Computed values

According to DFT-PBEsol, PdPtGeSi (Pm, #6) (remark: doubtful: it includes the strain energy of another functional's geometry) has an enthalpy of mixing ΔH_mix from the Pmc21 end members Pt₂GeSi and Pd₂GeSi of -10.62 meV/atom.